DFT results

ordered InP0.5As0.5 (space group P-4m2, #115) / r2SCAN / calculated E_gap: 0.53 eV